Formula  Space group  System  Method  Mean distance to the nearest neighbour [Å]  Distance between the film's outermost nuclei [Å]  Shortest distance between two atoms [Å]
Au1 Ni1 Sn6(10-10) slab  R-3  t_film = 9.2 Å  r2SCAN  2.596  8.090  2.455